Relaxed structures from a DFT study of these cases:
- a P vacancy with added F near the interface of Al2O3 on In-terminated InP(001)
- a P vacancy near the interface of Al2O3 on In-terminated InP(001)

They can include metastable forms and reference structures, such as a clean host or a free molecule. Learned potentials proposed many of the starting structures, and made any amorphous part.

A periodic cell (Al58FH2In56O98P47, charge -2), relaxed in r2SCAN:
262
Lattice="11.8136 0 0 0 11.8136 0 0.3338 0.4991 31.6408" pbc="T T T"
In 0.478 0.158 0.062
In 8.968 3.076 0.142
In 11.491 6.309 0.149
O 7.876 10.87 0.084
In 2.734 3.329 0.219
In 6.055 0.061 0.42
In 8.906 9.249 0.888
In 2.912 9.113 0.993
P 4.507 4.76 1.55
P 7.409 1.79 1.703
P 10.284 4.658 1.69
P 1.535 1.724 1.813
P 1.35 7.415 1.833
P 7.307 7.497 1.753
P 10.632 10.788 1.854
P 4.547 10.647 2.031
In 8.964 0.315 3.222
In 11.82 3.204 3.201
In 5.893 3.287 3.158
In 3.057 6.082 3.234
In 8.842 6.105 3.255
In 0.038 9.116 3.319
In 2.971 0.339 3.393
In 5.974 8.998 3.378
P 4.547 1.777 4.747
P 1.554 4.614 4.7
P 7.389 4.645 4.743
P 10.363 7.581 4.718
P 7.51 10.568 4.696
P 10.378 1.772 4.763
P 4.431 7.582 4.793
P 1.557 10.555 4.791
In 6.009 0.227 6.202
In 11.858 0.24 6.23
In 0.071 6.115 6.19
In 8.935 9.082 6.237
In 3.024 3.181 6.254
In 8.894 3.208 6.256
In 5.958 6.125 6.264
In 3.007 9.095 6.299
P 1.549 1.69 7.706
P 7.458 1.693 7.715
P 4.509 4.636 7.731
P 10.401 4.672 7.701
P 1.528 7.574 7.7
P 7.453 7.61 7.711
P 10.415 10.546 7.707
P 4.524 10.581 7.7
In 3.034 0.221 9.219
In 8.953 0.224 9.206
In 6.015 3.182 9.239
In 11.88 3.176 9.196
In 3.013 6.102 9.199
In 8.934 6.138 9.232
In 11.867 9.038 9.211
In 5.971 9.085 9.208
P 4.514 7.554 10.644
P 1.546 10.516 10.641
P 7.473 10.55 10.647
P 4.51 1.719 10.674
P 10.426 1.699 10.671
P 7.502 4.646 10.73
P 1.532 4.653 10.666
P 10.441 7.552 10.726
In 6.06 0.28 12.139
In 2.973 8.97 12.118
In 3.001 3.182 12.168
In 5.962 6.104 12.215
In 8.917 9.048 12.153
In 11.888 11.994 12.157
In 9.07 3.222 12.261
In 11.905 6.052 12.287
P 4.551 10.475 13.405
P 1.548 1.672 13.585
P 7.487 1.793 13.625
P 10.333 10.571 13.599
P 4.408 4.679 13.689
P 7.517 7.529 13.657
P 1.566 7.564 13.721
P 10.645 4.487 13.864
In 3.113 11.947 14.857
In 6.063 9.192 14.977
In 8.993 0.36 15.141
In 11.707 8.988 15.08
In 5.933 3.232 15.161
In 9.092 6.064 15.169
In 3.072 6.127 15.408
In 0.422 2.912 15.638
P 1.421 10.672 16.282
P 4.688 1.377 16.401
P 4.672 7.771 16.541
P 7.334 10.772 16.477
P 7.564 4.547 16.617
P 10.544 7.456 16.733
P 10.541 1.372 16.859
F 4.202 4.667 16.928
In 2.947 2.835 17.431
In 8.854 9.091 17.547
In 2.898 9.155 17.58
In 6.364 6.388 17.852
In 1.683 5.743 17.984
In 8.974 2.886 18.122
In 6.047 0.33 18.407
O 1.452 7.82 18.356
In 0.874 11.79 18.527
O 7.344 8.039 18.611
O 1.566 1.899 18.847
O 7.732 1.403 19.139
O 4.221 3.227 19.139
O 2.557 10.421 19.231
H 9.553 3.972 19.343
O 8.504 10.245 19.399
O 3.295 5.98 19.589
O 4.387 0.643 19.788
O 0.773 4.617 19.762
Al 0.792 8.348 19.838
O 5.501 10.102 19.787
Al 4.53 4.759 19.861
O 5.972 5.807 19.885
O 11.095 9.234 19.938
Al 7.049 9.25 19.867
Al 1.1 2.91 20.182
Al 9.975 10.697 20.324
Al 3.922 10.832 20.29
O 11.553 11.649 20.271
Al 4.286 2.213 20.7
O 11.759 7.093 20.831
Al 7.89 1.441 20.927
O 11.384 2.477 20.965
O 2.215 8.351 20.978
O 6.174 2.198 21.115
Al 3.04 6.822 21.091
Al 0.407 5.493 21.244
O 9.472 0.509 21.32
O 2.513 2.907 21.262
Al 6.123 6.694 21.448
O 7.08 8.224 21.377
O 4.675 4.059 21.514
Al 10.769 8.434 21.603
O 8.455 3.086 21.682
O 9.438 9.706 21.741
Al 11.318 0.808 21.806
O 3.133 10.653 21.976
Al 10.196 3.27 22.05
Al 6.614 3.692 22.078
O 2.061 5.646 22.05
O 4.475 6.93 22.085
O 7.229 11.969 22.116
O 4.193 1.193 22.342
O 10.854 4.924 22.262
Al 3.007 4.085 22.54
O 6.851 5.459 22.506
Al 2.074 9.279 22.52
O 1.17 0.898 22.574
O 9.7 7.433 22.641
O 0.249 9.162 22.637
Al 8.296 8.631 22.712
Al 5.875 1.1 22.765
Al 8.869 11.509 22.98
Al 2.791 12.133 22.995
O 10.749 11.546 23.292
O 10.903 2.357 23.412
O 6.401 2.716 23.548
Al 10.18 6.014 23.549
O 1.537 3.76 23.743
O 2.767 8.106 23.709
O 4.072 4.765 23.83
Al 0.969 2.075 23.931
Al 3.724 6.576 23.916
O 8.39 10.027 23.918
Al 11.719 10.296 23.985
O 8.717 1.147 24.119
O 7.482 7.732 24.056
Al 7.181 6.021 24.192
O 1.727 10.364 24.222
O 8.872 5.207 24.393
O 2.719 1.252 24.539
O 11.619 6.374 24.544
O 6.048 0.467 24.564
Al 7.224 1.775 24.764
Al 1.091 5.122 24.837
O 5.186 6.847 24.855
Al 10.205 1.641 25.029
Al 2.316 8.973 25.191
Al 8.069 8.976 25.321
O 11.991 1.468 25.39
Al 4.96 4.617 25.353
O 6.71 4.805 25.389
O 2.526 5.972 25.355
O 10.917 9.585 25.388
O 6.263 9.592 25.609
O 9.352 7.623 25.764
Al 11.27 7.782 25.837
Al 8.436 4.149 25.865
Al 3.63 1.429 26.04
O 10.118 3.331 25.951
Al 5.323 8.172 26.033
Al 6.004 11.281 26.03
O 4.54 3.009 26.103
O 7.72 2.528 26.224
O 1.161 8.325 26.339
O 3.641 8.763 26.32
O 0.959 4.307 26.428
O 9.657 0.485 26.452
O 4.5 11.847 26.737
O 8.516 9.751 26.913
Al 10.194 10.544 26.858
Al 0.693 0.997 26.965
O 4.432 5.356 26.996
Al 2.55 5.108 27.109
Al 11.335 3.6 27.21
O 11.028 6.549 27.169
Al 9.262 6.663 27.23
O 6.498 7.479 27.233
O 11.999 11.196 27.212
O 2.33 1.463 27.292
O 8.586 5.064 27.415
O 6.871 12.106 27.391
Al 8.362 1.31 27.552
Al 2.53 8.11 27.707
Al 4.753 3.668 27.859
O 11.481 2.01 28.023
O 1.867 6.447 28.081
Al 5.493 6.345 28.247
O 3.01 3.817 28.344
Al 7.608 8.877 28.262
O 10.764 9.439 28.399
Al 12.028 6.147 28.527
O 4.096 7.58 28.508
Al 5.334 12.193 28.517
O 4.831 2.099 28.6
O 6.107 4.643 28.615
O 8.522 2.693 28.732
O 8.789 7.486 28.662
O 6.053 9.704 28.653
Al 0.357 10.39 28.745
O 11.616 4.444 28.796
O 1.949 9.549 28.825
Al 3.013 1.945 28.92
Al 7.835 4.269 28.884
O 9.17 12.139 29.004
O 3.64 11.967 29.328
Al 10.613 1.242 29.396
Al 5.115 8.567 29.562
Al 9.977 8.417 29.666
O 11.425 7.117 29.788
O 8.445 9.561 29.765
O 6.048 7.095 29.922
O 11.752 11.731 29.878
Al 2.971 10.522 29.954
Al 8.001 11.231 29.97
O 6.407 12.064 30.003
O 1.697 2.175 30.129
Al 0.528 3.515 30.152
O 8.085 4.845 30.593
O 10.873 2.502 30.706
O 4.111 9.384 30.701
H 4.246 3.041 30.835
O 1.249 4.762 31.172
O 10.365 8.471 31.415
O 2.071 10.854 31.42
In 6.761 6.224 31.637

A periodic cell (Al58FH2In56O98P47, charge -1, net moment 1 μB), relaxed in r2SCAN:
262
Lattice="11.8136 0 0 0 11.8136 0 0.3338 0.4991 31.6408" pbc="T T T"
In 6.456 5.714 0.002
In 0.505 0.14 0.068
In 8.99 3.052 0.141
O 7.888 10.853 0.096
In 2.76 3.306 0.212
In 11.502 6.301 0.158
In 6.065 0.049 0.417
In 8.925 9.239 0.898
In 2.94 9.095 1.007
P 4.521 4.755 1.541
P 7.418 1.781 1.698
P 10.294 4.648 1.691
P 1.55 1.717 1.818
P 1.361 7.408 1.839
P 7.32 7.492 1.759
P 10.647 10.785 1.855
P 4.561 10.647 2.039
In 5.904 3.285 3.142
In 8.975 0.314 3.206
In 11.834 3.203 3.188
In 3.074 6.074 3.219
In 8.856 6.101 3.249
In 0.053 9.116 3.311
In 2.983 0.339 3.389
In 5.989 8.997 3.37
P 4.554 1.786 4.742
P 1.564 4.618 4.69
P 7.393 4.648 4.736
P 10.371 7.588 4.711
P 7.518 10.575 4.686
P 10.383 1.779 4.75
P 4.436 7.585 4.78
P 1.563 10.563 4.789
In 6.018 0.236 6.177
In 11.86 0.254 6.206
In 3.028 3.19 6.236
In 8.9 3.216 6.232
In 0.09 6.129 6.162
In 5.963 6.135 6.241
In 8.945 9.095 6.214
In 3.018 9.102 6.274
P 1.549 1.702 7.693
P 7.459 1.707 7.696
P 4.498 4.661 7.715
P 10.416 4.686 7.669
P 1.531 7.598 7.687
P 7.454 7.63 7.689
P 4.53 10.591 7.679
P 10.412 10.57 7.692
In 3.033 0.222 9.18
In 8.948 0.244 9.18
In 6.003 3.199 9.19
In 11.882 3.199 9.162
In 3.012 6.133 9.176
In 8.959 6.166 9.17
In 5.979 9.107 9.178
In 11.876 9.077 9.174
P 4.503 1.729 10.63
P 10.426 1.723 10.643
P 1.522 4.688 10.648
P 7.516 4.672 10.65
P 4.509 7.594 10.632
P 1.536 10.547 10.639
P 7.469 10.573 10.637
P 10.439 7.598 10.685
In 6.021 0.286 12.098
In 11.905 0.252 12.143
In 2.97 3.166 12.101
In 6.026 6.149 12.115
In 2.978 9.021 12.099
In 8.936 9.087 12.121
In 9.044 3.252 12.178
In 11.867 6.091 12.226
P 4.486 10.554 13.433
P 4.529 4.623 13.533
P 1.483 1.789 13.6
P 7.495 1.791 13.558
P 7.506 7.596 13.623
P 10.365 10.597 13.581
P 1.536 7.591 13.708
P 10.541 4.582 13.788
In 3.048 0.265 14.862
In 6.042 9.249 14.93
In 3.262 6.207 15.021
In 8.969 0.356 15.076
In 5.979 3.188 15.084
In 8.996 6.096 15.142
In 11.764 9.101 15.113
In 0.408 3.34 15.557
P 4.605 1.52 16.43
P 1.441 10.767 16.361
P 7.235 10.888 16.437
P 4.703 7.715 16.451
P 7.467 4.594 16.624
P 10.439 1.683 16.662
P 10.429 7.58 16.676
F 3.1 5.04 16.816
In 2.897 2.997 17.519
In 2.918 9.081 17.451
In 8.743 9.211 17.493
In 6.337 6.431 17.947
In 0.299 0.431 18.177
In 8.857 2.972 18.165
O 1.448 7.886 18.338
In 0.294 6.107 18.414
In 5.979 0.386 18.451
O 7.285 8.124 18.588
O 1.463 2.057 18.768
O 7.737 1.396 19.132
O 4.282 3.293 19.113
H 9.547 4.051 19.329
O 2.612 10.098 19.312
O 8.57 10.255 19.363
O 4.248 0.647 19.748
O 3.372 6.019 19.666
Al 1.248 8.917 19.735
O 5.575 10.223 19.809
Al 4.54 4.797 19.937
O 6.045 5.78 19.942
Al 7.093 9.295 19.912
O 0.736 4.584 19.95
O 11.36 9.316 19.985
O 11.51 11.762 20.109
Al 1.084 2.904 20.251
Al 10.057 10.641 20.314
Al 3.913 10.804 20.308
Al 4.291 2.212 20.707
O 11.687 6.947 20.668
Al 7.908 1.402 20.937
O 11.359 2.446 21.001
O 6.183 2.154 21.094
Al 3.051 6.794 21.142
O 2.209 8.299 21.107
O 9.477 0.441 21.329
O 2.542 2.881 21.26
Al 0.418 5.493 21.402
O 7.106 8.214 21.372
O 4.697 4.006 21.545
Al 6.146 6.688 21.508
Al 10.903 8.329 21.507
O 9.509 9.55 21.618
O 8.471 3.042 21.687
Al 11.319 0.776 21.784
O 3.124 10.624 21.988
Al 10.203 3.244 22.117
Al 6.62 3.658 22.087
O 4.501 6.907 22.146
O 7.244 11.938 22.124
O 2.085 5.641 22.158
O 4.214 1.15 22.328
O 10.874 4.873 22.39
O 6.863 5.42 22.536
O 1.177 0.875 22.553
Al 3.021 4.051 22.581
O 9.792 7.379 22.642
Al 2.098 9.236 22.621
Al 8.4 8.559 22.676
O 0.278 9.054 22.683
Al 5.888 1.056 22.78
Al 8.888 11.502 22.997
Al 2.799 12.116 22.985
O 10.779 11.464 23.226
O 10.909 2.3 23.45
O 6.424 2.664 23.544
Al 10.188 6 23.63
O 1.552 3.706 23.762
O 2.825 8.086 23.791
Al 0.966 2.023 23.945
O 4.1 4.721 23.858
Al 3.757 6.539 23.946
O 8.468 9.972 23.862
O 7.534 7.69 24.025
Al 11.714 10.219 23.982
O 8.742 1.103 24.146
Al 7.172 5.992 24.227
O 1.726 10.318 24.248
O 8.871 5.175 24.439
O 2.73 1.212 24.535
O 6.069 0.425 24.57
O 11.655 6.342 24.591
Al 7.239 1.736 24.779
Al 1.119 5.08 24.862
O 5.236 6.809 24.873
Al 10.215 1.621 25.081
Al 8.109 8.942 25.288
Al 2.342 8.957 25.254
O 12.003 1.411 25.407
Al 4.971 4.567 25.385
O 6.717 4.752 25.414
O 2.558 5.921 25.386
O 10.934 9.55 25.413
O 6.297 9.554 25.584
O 9.381 7.579 25.758
Al 8.442 4.116 25.894
Al 11.303 7.749 25.867
Al 3.641 1.386 26.045
O 10.133 3.299 25.983
Al 5.351 8.146 26.045
Al 6.024 11.236 26.038
O 4.552 2.962 26.124
O 7.741 2.486 26.237
O 1.186 8.296 26.387
O 3.674 8.731 26.372
O 9.673 0.453 26.48
O 0.98 4.262 26.451
O 4.515 11.803 26.735
O 8.532 9.713 26.897
Al 10.212 10.508 26.877
Al 0.709 0.957 26.985
O 4.451 5.314 27.022
Al 2.569 5.066 27.137
Al 11.355 3.568 27.237
O 11.043 6.518 27.194
Al 9.278 6.631 27.236
O 6.51 7.448 27.249
O 12.02 11.157 27.235
O 2.347 1.425 27.299
O 8.595 5.036 27.437
O 6.887 12.067 27.398
Al 8.371 1.277 27.576
Al 2.551 8.064 27.751
Al 4.772 3.627 27.886
O 11.502 1.974 28.043
O 1.882 6.402 28.11
Al 5.509 6.313 28.269
Al 7.614 8.849 28.252
O 3.028 3.773 28.369
O 10.769 9.414 28.415
Al 5.346 12.142 28.521
O 4.85 2.053 28.614
O 6.117 4.612 28.649
Al 12.04 6.114 28.551
O 4.108 7.528 28.556
O 6.048 9.681 28.631
O 8.801 7.463 28.661
O 8.522 2.663 28.753
O 11.628 4.411 28.819
Al 0.372 10.349 28.767
Al 3.032 1.901 28.927
Al 7.847 4.244 28.905
O 1.961 9.505 28.861
O 9.185 12.112 29.025
O 3.65 11.927 29.329
Al 10.635 1.204 29.414
Al 5.136 8.544 29.572
Al 9.977 8.39 29.673
O 11.433 7.093 29.802
O 8.439 9.533 29.765
O 6.091 7.085 29.929
O 11.77 11.694 29.898
Al 2.987 10.488 29.972
Al 8.015 11.203 29.984
O 6.417 12.022 30.01
O 1.719 2.139 30.145
Al 0.55 3.483 30.167
O 8.11 4.831 30.608
O 10.896 2.468 30.723
O 4.142 9.364 30.719
H 4.286 2.997 30.863
O 1.27 4.731 31.184
O 10.369 8.453 31.422
O 2.096 10.833 31.44

A periodic cell (Al58FH2In56O98P47, charge +1, net moment 1 μB), relaxed in r2SCAN:
262
Lattice="11.8136 0 0 0 11.8136 0 0.3338 0.4991 31.6408" pbc="T T T"
In 6.455 5.706 -0.001
In 0.506 0.136 0.066
In 8.985 3.046 0.148
O 7.898 10.854 0.102
In 2.755 3.3 0.211
In 11.507 6.285 0.162
In 6.064 0.033 0.419
In 8.919 9.224 0.896
In 2.932 9.076 0.996
P 4.519 4.739 1.541
P 7.413 1.766 1.7
P 10.29 4.635 1.695
P 1.547 1.706 1.817
P 1.358 7.393 1.842
P 7.315 7.476 1.762
P 10.647 10.767 1.854
P 4.554 10.625 2.033
In 5.894 3.261 3.136
In 8.965 0.289 3.195
In 11.819 3.181 3.181
In 3.065 6.051 3.212
In 8.845 6.078 3.245
In 0.044 9.092 3.306
In 2.975 0.313 3.377
In 5.974 8.972 3.362
P 4.544 1.757 4.741
P 10.372 1.752 4.748
P 1.549 4.594 4.687
P 7.383 4.621 4.737
P 10.364 7.558 4.713
P 7.506 10.548 4.683
P 4.425 7.559 4.782
P 1.555 10.537 4.788
In 6.001 0.199 6.163
In 11.844 0.222 6.187
In 3.004 3.153 6.214
In 8.882 3.179 6.221
In 0.076 6.096 6.155
In 5.946 6.1 6.226
In 8.927 9.06 6.196
In 3.005 9.071 6.264
P 1.535 1.661 7.691
P 7.441 1.665 7.698
P 4.47 4.625 7.703
P 10.402 4.642 7.673
P 1.517 7.567 7.692
P 7.437 7.595 7.685
P 10.396 10.534 7.682
P 4.518 10.552 7.687
In 11.865 3.146 9.144
In 8.934 6.122 9.141
In 3.009 0.176 9.165
In 8.922 0.185 9.157
In 5.955 3.146 9.152
In 2.998 6.097 9.158
In 11.855 9.047 9.152
In 5.964 9.061 9.167
P 10.414 1.649 10.639
P 4.479 1.673 10.637
P 1.504 4.645 10.641
P 7.454 4.637 10.614
P 4.495 7.547 10.644
P 10.409 7.567 10.666
P 1.521 10.498 10.655
P 7.453 10.52 10.652
In 5.984 0.215 12.09
In 2.97 3.143 12.068
In 8.948 3.166 12.064
In 6.005 6.101 12.117
In 2.963 8.963 12.094
In 8.915 9.028 12.116
In 11.865 11.981 12.142
In 11.85 6.075 12.164
P 7.482 1.715 13.547
P 4.465 10.481 13.464
P 1.497 1.726 13.585
P 4.511 4.568 13.553
P 10.402 4.576 13.643
P 10.363 10.491 13.63
P 1.526 7.51 13.72
P 7.494 7.543 13.654
In 3.025 11.999 14.872
In 8.925 0.253 15.049
In 5.987 3.13 15.049
In 5.997 9.144 14.964
In 8.908 5.972 15.141
In 3.191 6.083 15.052
In 11.817 9.023 15.138
In 11.888 3.166 15.224
P 4.673 1.403 16.395
P 1.424 10.735 16.409
P 4.643 7.584 16.498
P 7.262 10.763 16.462
P 10.371 1.619 16.659
P 7.399 4.548 16.664
F 2.633 4.716 16.673
P 10.44 7.416 16.705
In 2.943 9.066 17.471
In 3.13 2.847 17.636
In 8.806 9.143 17.559
In 6.349 6.431 18.01
In 0.301 0.485 18.176
In 8.84 2.982 18.172
O 1.419 7.949 18.407
In 6.044 0.348 18.478
O 1.425 2.214 18.639
O 7.304 8.128 18.636
In 11.858 6.422 18.651
O 7.766 1.41 19.147
O 4.444 3.342 19.134
H 9.634 4.108 19.229
O 2.68 10.148 19.306
O 8.614 10.274 19.361
O 4.259 0.712 19.724
O 3.406 6.042 19.657
O 0.627 4.737 19.833
Al 1.293 9.065 19.766
O 5.627 10.298 19.816
Al 7.129 9.33 19.946
Al 4.582 4.843 19.995
O 6.085 5.812 19.999
O 11.386 9.376 20.018
O 11.545 11.837 20.11
Al 1.062 3.038 20.156
Al 10.078 10.723 20.341
Al 3.955 10.874 20.327
Al 4.341 2.254 20.736
O 11.569 6.978 20.7
Al 7.925 1.442 20.96
O 11.382 2.549 20.961
O 6.21 2.192 21.111
Al 3.052 6.826 21.131
O 2.19 8.327 21.108
O 2.529 2.987 21.155
O 9.507 0.5 21.328
Al 0.38 5.528 21.42
O 7.11 8.265 21.403
O 4.696 4.018 21.578
Al 6.159 6.735 21.561
Al 10.893 8.416 21.562
O 9.503 9.619 21.632
O 8.486 3.093 21.679
Al 11.346 0.877 21.826
O 3.149 10.649 21.98
Al 10.21 3.294 22.12
Al 6.65 3.693 22.124
O 2.051 5.663 22.097
O 4.491 6.928 22.144
O 7.264 11.963 22.119
O 4.223 1.18 22.318
O 10.856 4.922 22.413
O 1.221 0.932 22.539
Al 3.008 4.092 22.57
O 6.86 5.454 22.572
Al 2.121 9.264 22.637
O 9.803 7.448 22.675
Al 8.402 8.609 22.712
O 0.301 9.096 22.7
Al 5.904 1.074 22.801
Al 8.915 11.528 23.008
Al 2.815 12.129 23.003
O 10.808 11.492 23.214
O 10.938 2.285 23.391
O 6.438 2.681 23.561
O 1.556 3.744 23.742
Al 10.173 6.064 23.677
O 2.839 8.114 23.795
O 4.091 4.753 23.862
O 8.485 10.014 23.887
Al 1.014 2.05 23.958
Al 3.769 6.571 23.994
O 7.549 7.726 24.039
Al 11.74 10.266 24.005
O 8.76 1.143 24.132
O 1.767 10.366 24.237
Al 7.142 6.04 24.274
O 2.749 1.247 24.537
O 8.86 5.215 24.453
O 6.086 0.435 24.565
O 11.673 6.378 24.588
Al 7.255 1.748 24.797
Al 1.125 5.114 24.874
O 5.275 6.853 24.862
Al 10.23 1.641 25.082
Al 2.369 8.997 25.263
Al 8.128 8.971 25.312
O 12.018 1.428 25.395
Al 4.977 4.53 25.379
O 6.714 4.755 25.42
O 2.564 5.961 25.384
O 10.955 9.583 25.417
O 6.321 9.576 25.59
O 9.411 7.599 25.753
O 10.158 3.326 25.947
Al 8.452 4.136 25.894
Al 11.328 7.784 25.881
Al 6.033 11.25 26.044
Al 3.647 1.388 26.065
O 4.569 2.948 26.121
Al 5.376 8.173 26.065
O 7.764 2.504 26.245
O 0.999 4.274 26.444
O 1.209 8.331 26.383
O 3.699 8.756 26.369
O 9.683 0.471 26.466
O 4.518 11.801 26.731
O 8.555 9.729 26.913
Al 10.227 10.531 26.896
Al 0.71 0.981 26.99
O 4.465 5.312 26.999
Al 2.587 5.08 27.146
Al 11.36 3.596 27.233
O 11.069 6.535 27.191
Al 9.303 6.645 27.236
O 6.546 7.449 27.238
O 12.028 11.178 27.236
O 2.351 1.438 27.305
O 8.624 5.046 27.436
O 6.893 12.09 27.39
Al 8.385 1.286 27.581
Al 2.572 8.083 27.752
Al 4.788 3.634 27.888
O 11.495 1.998 28.031
O 1.9 6.422 28.103
Al 5.537 6.316 28.257
Al 7.641 8.855 28.268
O 3.046 3.786 28.368
O 10.791 9.425 28.418
O 4.138 7.535 28.53
Al 5.359 12.152 28.529
O 4.861 2.06 28.61
O 6.14 4.615 28.63
Al 12.061 6.132 28.555
O 6.07 9.679 28.627
O 8.827 7.472 28.662
O 8.559 2.671 28.752
O 11.643 4.43 28.814
Al 0.39 10.367 28.77
Al 3.042 1.914 28.938
Al 7.87 4.249 28.905
O 1.981 9.521 28.85
O 9.196 12.11 29.011
O 3.664 11.939 29.335
Al 10.633 1.226 29.411
Al 5.154 8.544 29.569
Al 10.002 8.395 29.681
O 11.462 7.114 29.805
O 8.462 9.537 29.776
O 6.107 7.082 29.921
O 11.774 11.716 29.892
Al 3.004 10.496 29.971
Al 8.033 11.208 29.99
O 6.434 12.025 30.007
O 1.72 2.154 30.142
Al 0.548 3.495 30.17
O 8.113 4.827 30.61
O 10.895 2.483 30.721
O 4.152 9.362 30.711
H 4.277 2.989 30.858
O 1.269 4.741 31.189
O 10.367 8.431 31.436
O 2.097 10.828 31.431
